orthorhombic Au3BaSr (Cmcm, No. 63) by r2SCAN → electrons per atom (filled shells, Ba 5p) 6.0, band centre from the Fermi level (filled shells, Ba 5p) -14.07 eV, electrons per atom (filled shells, Au 5d) 9.8, band centre from the Fermi level (filled shells, Au 5d) -4.48 eV
tetragonal AgHfRh2 (P4/mmm, No. 123) by r2SCAN → electrons per atom (filled shells, Hf 5d) 2.8, band centre from the Fermi level (filled shells, Hf 5d) -2.77 eV, electrons per atom (filled shells, Rh 4d) 8.4, band centre from the Fermi level (filled shells, Rh 4d) -2.08 eV, electrons per atom (filled shells, Ag 4d) 9.7, band centre from the Fermi level (filled shells, Ag 4d) -5.01 eV
cubic K4O12Ta3U (Im-3m, No. 229) by r2SCAN+U → electrons per atom (filled shells, K 3p) 6.0, band centre from the valence band top (filled shells, K 3p) -12.25 eV, electrons per atom (filled shells, U 6d) 1.6, band centre from the valence band top (filled shells, U 6d) -4.21 eV, electrons per atom (filled shells, U 5f) 2.6, band centre from the valence band top (filled shells, U 5f) -1.76 eV
tetragonal Cl3Cs2IPb (I4mm, No. 107) by r2SCAN+rVV10 → electrons per atom (filled shells, Cs 5p) 6.0, band centre from the valence band top (filled shells, Cs 5p) -7.63 eV, electrons per atom (filled shells, Pb 6s) 1.9, band centre from the valence band top (filled shells, Pb 6s) -6.51 eV, electrons per atom (filled shells, Pb 6p) 1.4, electrons per atom (filled shells, I 5p) 5.6
monoclinic C12H8N2O4Se (C2/c, No. 15) by r2SCAN+rVV10 → electrons per atom (filled shells, C 2p) 2.8, band centre from the valence band top (filled shells, C 2p) -5.20 eV, electrons per atom (filled shells, H 1s) 0.7, band centre from the valence band top (filled shells, H 1s) -6.32 eV, electrons per atom (filled shells, O 2p) 4.4, band centre from the valence band top (filled shells, O 2p) -4.05 eV
triclinic C5H9NO5Rh (P-1, No. 2) by r2SCAN+rVV10 → electrons per atom (filled shells, N 2p) 2.9, band centre from the valence band top (filled shells, N 2p) -5.63 eV, electrons per atom (filled shells, H 1s) 0.7, band centre from the valence band top (filled shells, H 1s) -6.62 eV, electrons per atom (filled shells, Rh 4d) 7.6, band centre from the valence band top (filled shells, Rh 4d) -1.74 eV
triclinic CoNd2O14S2Te2 (P-1, No. 2) by r2SCAN+U → electrons per atom (filled shells, Nd 5d) 1.1, band centre from the valence band top (filled shells, Nd 5d) -4.01 eV, electrons per atom (filled shells, Co 3d) 7.2, band centre from the valence band top (filled shells, Co 3d) -2.26 eV, electrons per atom (filled shells, Te 5s) 1.3, band centre from the valence band top (filled shells, Te 5s) -8.35 eV
orthorhombic Cu6Ni6Sr (Immm, No. 71) by r2SCAN → electrons per atom (filled shells, Ni 3d) 9.0, band centre from the Fermi level (filled shells, Ni 3d) -1.59 eV, electrons per atom (filled shells, Cu 3d) 9.8, band centre from the Fermi level (filled shells, Cu 3d) -2.85 eV
trigonal Be8Ru3Ti (P3m1, No. 156) by r2SCAN → electrons per atom (filled shells, Ti 3d) 2.7, band centre from the Fermi level (filled shells, Ti 3d) -2.24 eV, electrons per atom (filled shells, Ru 4d) 7.1, band centre from the Fermi level (filled shells, Ru 4d) -2.94 eV
La2CuFeO6 (C2/m) by r2SCAN+U → electrons per atom (filled shells, La 5d) 1.1, band centre from the valence band top (filled shells, La 5d) -3.29 eV, electrons per atom (filled shells, La 4f) 0.2, band centre from the valence band top (filled shells, La 4f) -2.45 eV, electrons per atom (filled shells, Cu 3d) 9.0, band centre from the valence band top (filled shells, Cu 3d) -4.73 eV
triclinic C6H9N3S (P-1, No. 2) by r2SCAN+rVV10 → electrons per atom (filled shells, S 3p) 4.4, band centre from the valence band top (filled shells, S 3p) -1.30 eV
orthorhombic Br5CdK2Li (Cmc2_1, No. 36) by r2SCAN+rVV10 → electrons per atom (filled shells, K 3p) 6.0, band centre from the valence band top (filled shells, K 3p) -11.67 eV, electrons per atom (filled shells, Cd 4d) 10, band centre from the valence band top (filled shells, Cd 4d) -7.02 eV, electrons per atom (filled shells, Br 4p) 5.7, band centre from the valence band top (filled shells, Br 4p) -1.06 eV
trigonal GeIKO6 (P312, No. 149) by r2SCAN → electrons per atom (filled shells, K 3p) 6.0, band centre from the valence band top (filled shells, K 3p) -9.93 eV, electrons per atom (filled shells, Ge 4s) 0.6, band centre from the valence band top (filled shells, Ge 4s) -7.27 eV, electrons per atom (filled shells, Ge 4p) 1.0, band centre from the valence band top (filled shells, Ge 4p) -4.11 eV
tetragonal Nd2O5S2Ti2 (I4/mmm, No. 139) by r2SCAN → electrons per atom (filled shells, S 3p) 4.7, band centre from the valence band top (filled shells, S 3p) -1.62 eV
tetragonal BiPd9Zn2 (P4/mmm, No. 123) by r2SCAN → electrons per atom (filled shells, Pd 4d) 9.4, band centre from the Fermi level (filled shells, Pd 4d) -2.59 eV, electrons per atom (filled shells, Zn 3d) 10, band centre from the Fermi level (filled shells, Zn 3d) -6.89 eV, electrons per atom (filled shells, Bi 6s) 1.8, band centre from the Fermi level (filled shells, Bi 6s) -11.03 eV
Rb3P11 (Pbcn) by r2SCAN+rVV10 → electrons per atom (filled shells, Rb 4p) 6.0, band centre from the valence band top (filled shells, Rb 4p) -10.91 eV, electrons per atom (filled shells, P 3p) 3.5, band centre from the valence band top (filled shells, P 3p) -3.17 eV
PbCl2-type BaBrCl (Pnma, No. 62) by r2SCAN+rVV10 → electrons per atom (filled shells, Ba 5p) 6.0, band centre from the valence band top (filled shells, Ba 5p) -10.87 eV, electrons per atom (filled shells, Br 4p) 5.8, band centre from the valence band top (filled shells, Br 4p) -0.91 eV, electrons per atom (filled shells, Cl 3p) 5.8, band centre from the valence band top (filled shells, Cl 3p) -1.59 eV
monoclinic GaLiO4V (C2/m, No. 12) by r2SCAN+U → electrons per atom (filled shells, O 2p) 5.0, band centre from the valence band top (filled shells, O 2p) -3.53 eV
monoclinic C26H30O19 (C2, No. 5) by r2SCAN+rVV10 → electrons per atom (filled shells, C 2p) 2.5, band centre from the valence band top (filled shells, C 2p) -5.80 eV, electrons per atom (filled shells, H 1s) 0.5, band centre from the valence band top (filled shells, H 1s) -6.35 eV, electrons per atom (filled shells, O 2p) 4.6, band centre from the valence band top (filled shells, O 2p) -4.65 eV
triclinic C9H6N2O (P-1, No. 2) by r2SCAN+rVV10 → electrons per atom (filled shells, C 2p) 2.7, band centre from the valence band top (filled shells, C 2p) -4.88 eV, electrons per atom (filled shells, H 1s) 0.7, band centre from the valence band top (filled shells, H 1s) -5.59 eV, electrons per atom (filled shells, O 2p) 4.3, band centre from the valence band top (filled shells, O 2p) -4.91 eV
monoclinic O6Sr3W (C2/m, No. 12) by r2SCAN → electrons per atom (filled shells, W 5d) 3.0, band centre from the valence band top (filled shells, W 5d) -3.88 eV, electrons per atom (filled shells, O 2p) 5.1, band centre from the valence band top (filled shells, O 2p) -1.79 eV
monoclinic AgKN2O6 (P2_1/c, No. 14) by r2SCAN → electrons per atom (filled shells, O 2p) 4.5, band centre from the valence band top (filled shells, O 2p) -3.85 eV
triclinic C20H36N4O4P2S4 (P-1, No. 2) by r2SCAN+rVV10 → electrons per atom (filled shells, C 2p) 2.8, band centre from the valence band top (filled shells, C 2p) -5.26 eV, electrons per atom (filled shells, H 1s) 0.6, band centre from the valence band top (filled shells, H 1s) -5.52 eV, electrons per atom (filled shells, P 3p) 1.5, band centre from the valence band top (filled shells, P 3p) -6.76 eV
alpha-NaFeO2 (R-3m) by r2SCAN+U → electrons per atom (filled shells, Fe 3d) 5.7, band centre from the valence band top (filled shells, Fe 3d) -5.80 eV, electrons per atom (filled shells, O 2p) 5.2, band centre from the valence band top (filled shells, O 2p) -2.61 eV
trigonal Cu2GdLaO4 (P-3m1, No. 164) by r2SCAN → electrons per atom (filled shells, La 5d) 1.2, band centre from the valence band top (filled shells, La 5d) -3.29 eV, electrons per atom (filled shells, La 4f) 0.2, band centre from the valence band top (filled shells, La 4f) -2.23 eV, electrons per atom (filled shells, Gd 5d) 1.2, band centre from the valence band top (filled shells, Gd 5d) -3.42 eV
Y4Rh3Ga16 (P4/mmm) by r2SCAN → electrons per atom (filled shells, Y 4d) 2.3, band centre from the Fermi level (filled shells, Y 4d) -2.81 eV, electrons per atom (filled shells, Rh 4d) 8.3, band centre from the Fermi level (filled shells, Rh 4d) -3.05 eV, electrons per atom (filled shells, Ga 4s) 1.0, band centre from the Fermi level (filled shells, Ga 4s) -6.64 eV
BaZrF6 (Cmme) by r2SCAN → electrons per atom (filled shells, Ba 5p) 5.9, band centre from the valence band top (filled shells, Ba 5p) -8.22 eV, electrons per atom (filled shells, Zr 4d) 1.5, band centre from the valence band top (filled shells, Zr 4d) -2.56 eV, electrons per atom (filled shells, F 2p) 5.6, band centre from the valence band top (filled shells, F 2p) -1.33 eV
MnNiPtIn (F-43m) by r2SCAN → electrons per atom (filled shells, Mn 3d) 5.5, band centre from the Fermi level (filled shells, Mn 3d) -3.19 eV, electrons per atom (filled shells, Ni 3d) 8.9, band centre from the Fermi level (filled shells, Ni 3d) -1.81 eV, electrons per atom (filled shells, Pt 5d) 9.1, band centre from the Fermi level (filled shells, Pt 5d) -3.84 eV
tetragonal Cu2RuZr3 (P4/mmm, No. 123) by r2SCAN → electrons per atom (filled shells, Zr 4d) 3.1, band centre from the Fermi level (filled shells, Zr 4d) -2.28 eV, electrons per atom (filled shells, Ru 4d) 7.4, band centre from the Fermi level (filled shells, Ru 4d) -2.76 eV, electrons per atom (filled shells, Cu 3d) 9.6, band centre from the Fermi level (filled shells, Cu 3d) -3.38 eV
cubic Laves phase LaAl2 (Fd-3m) by r2SCAN → electrons per atom (filled shells, La 5d) 2.4, band centre from the Fermi level (filled shells, La 5d) -2.08 eV, electrons per atom (filled shells, La 4f) 0.2, band centre from the Fermi level (filled shells, La 4f) -1.35 eV, electrons per atom (filled shells, Al 3p) 2.1, band centre from the Fermi level (filled shells, Al 3p) -2.78 eV
CoNiPt2 (P4/mmm) by r2SCAN → electrons per atom (filled shells, Co 3d) 7.6, band centre from the Fermi level (filled shells, Co 3d) -2.74 eV, electrons per atom (filled shells, Ni 3d) 8.7, band centre from the Fermi level (filled shells, Ni 3d) -2.13 eV, electrons per atom (filled shells, Pt 5d) 9.0, band centre from the Fermi level (filled shells, Pt 5d) -3.73 eV
orthorhombic Br6La4Si (Pbam, No. 55) by r2SCAN+rVV10 → electrons per atom (filled shells, Br 4p) 5.3, band centre from the Fermi level (filled shells, Br 4p) -4.87 eV